- (001)-oriented YInN₂ surface [I4₁/amd, no. 141], slab thickness = 7.0 Å: rVV10 (remark: doubtful: it includes the strain energy of another functional's geometry) surface energy γ 1.18 J m-2
- (001)-oriented Au₂Ni₃Sn₂ surface [C2/m, no. 12], slab thickness = 10.0 Å: AM05 (remark: doubtful: it includes the strain energy of another functional's geometry) surface energy γ 1.32 J m-2
- zinc-blende AlP [F-43m], (110) surface, 7.7 Å film: DFT (PBE) (remark: doubtful: it includes the strain energy of another functional's geometry) surface energy γ 0.89 J m-2
- (010)-oriented Ca₂In surface [Pnma, no. 62], slab thickness = 10.6 Å: DFT (PBEsol) surface energy γ 0.72 J m-2
- AuIn4 [Ccce], (110) surface, 8.3 Å film: DFT (PBEsol) surface energy γ 0.63 J m-2
- (11-20)-oriented PtCu surface [P-6m2, no. 187], slab thickness = 4.1 Å: DFT (PBE) surface energy γ 1.86 J m-2
- (010)-oriented Ta₂O₅ surface [Cmmm, no. 65], slab thickness = 6.5 Å: r²SCAN+rVV10 (remark: doubtful: it includes the strain energy of another functional's geometry) surface energy γ 0.95 J m-2
- (001)-oriented B20-type MnGe surface, slab thickness = 4.7 Å: rSCAN (remark: doubtful: it includes the strain energy of another functional's geometry) surface energy γ 1.06 J m-2
- (010)-oriented HfSnO₄ surface [P2₁/m, no. 11], slab thickness = 3.5 Å: DFT (PBEsol) surface energy γ 1.03 J m-2
- Sc3InN4 [R-3m], (11-20) surface, 6.5 Å film: DFT (LDA) (remark: doubtful: it includes the strain energy of another functional's geometry) surface energy γ 2.56 J m-2
- L12 Ni3Fe [Pm-3m], (111) surface, 6.0 Å film: vdW-DF-C09 (remark: doubtful: it includes the strain energy of another functional's geometry) surface energy γ 2.85 J m-2
- (110)-oriented xenotime-type LuPO₄ surface, slab thickness = 9.6 Å: PET-OMat-S (machine-learned potential) surface energy γ 0.90 J m-2
- (100)-oriented ordered Ga₀.₅Al₀.₅N surface [Pmn2₁, no. 31], slab thickness = 6.3 Å: PET-OMat-S (machine-learned potential) surface energy γ 1.94 J m-2
- (100)-oriented ordered Ge₀.₅Si₀.₅O₂ surface [C2/m, no. 12], slab thickness = 8.7 Å: DFT (PBEsol) surface energy γ 1.89 J m-2
- (11-20)-oriented In₃Ga₂As₃Sb₂ surface [R3m, no. 160], slab thickness = 6.5 Å: PET-OMat-S+D3(BJ) (machine-learned potential) surface energy γ 0.62 J m-2
- (11-20)-oriented InAlPSb surface [R3m, no. 160], slab thickness = 8.5 Å: DFT (PBEsol) surface energy γ 0.61 J m-2
- RuPdZnPb [P4mm], (110) surface, 4.6 Å film: MACE-MPA-0 (machine-learned potential) surface energy γ 0.65 J m-2
- (001)-oriented MnFeGe₂ surface [P2₁, no. 4], slab thickness = 14.1 Å: PET-OMat-S (machine-learned potential) surface energy γ 1.39 J m-2
- (11-20)-oriented CsNbF₆ surface [R-3, no. 148], slab thickness = 4.0 Å: DFT (PBEsol) surface energy γ 0.08 J m-2
- (010)-oriented β-Ag₂Te surface [P2₁/c, no. 14], slab thickness = 9.1 Å: SevenNet-l3i5 (machine-learned potential) surface energy γ 0.11 J m-2
- (110)-oriented Heusler LiPd₂Ge surface, slab thickness = 4.2 Å: DFT (PBEsol) surface energy γ 0.97 J m-2
- (100)-oriented PtCu₂ surface [C2/m, no. 12], slab thickness = 7.9 Å: MEAM (force field) surface energy γ 1.93 J m-2
- (11-20)-oriented Nb₂SC MAX phase surface, slab thickness = 4.9 Å: DFT (PBEsol) surface energy γ 2.10 J m-2
- (010)-oriented Sc₂AlN₃ surface [C2/c, no. 15], slab thickness = 9.3 Å: PET-OMat-S (machine-learned potential) surface energy γ 2.35 J m-2
- (11-20)-oriented Al₂GaNP₂ surface [P3m1, no. 156], slab thickness = 5.5 Å: PET-OMAD-S (machine-learned potential) surface energy γ 0.83 J m-2
- (100)-oriented ordered Ta₀.₅Nb₀.₅N surface [Amm2, no. 38], slab thickness = 10.3 Å: PET-OMat-S (machine-learned potential) surface energy γ 2.67 J m-2
- (10-10)-oriented NiAs-type NiS surface, slab thickness = 5.9 Å: PET-OMat-S (machine-learned potential) surface energy γ 0.36 J m-2
- CoTa2O6 [P42/mnm], (001) surface, 4.5 Å film: DFT (r2SCAN) surface energy γ 2.95 J m-2
- (001)-oriented orthorhombic PtSi surface [Pnma, no. 62], slab thickness = 11.9 Å: RPBE (remark: doubtful: it includes the strain energy of another functional's geometry) surface energy γ 1.40 J m-2
- (010)-oriented Ni₃Te₂ surface [P2₁/m, no. 11], slab thickness = 5.6 Å: DFT (PBE) (remark: doubtful: it includes the strain energy of another functional's geometry) surface energy γ 0.82 J m-2
- Ru3Ga [P63/mmc], (0001) surface, 8.6 Å film: optB88-vdW (remark: doubtful: it includes the strain energy of another functional's geometry) surface energy γ 1.72 J m-2
- (11-20)-oriented HgCdSTe surface [P3m1, no. 156], slab thickness = 8.7 Å: DFT (PBEsol) surface energy γ 0.14 J m-2